Computed values

AlN (P63mc), (0001) surface, wurtzite structure, 19.9 Å slab, relaxed in the 1×1 cell, cut between atomic planes 1.90 Å apart, with Al outermost on one side and N on the other
functional: r2SCAN meta-GGA
remark: may depend on the slab's thickness
work function φ (on the side cut with Al outermost): 4.2 eV
work function φ (on the side cut with N outermost): 5.8 eV